DFT results

* orthorhombic Rh2TaB4 (Immm, no. 71), +0.75% uniaxial strain along [001]: r2SCAN meta-GGA lowest q = 0 optical phonon frequency ν_opt (minus sign if imaginary) 111.5 cm⁻¹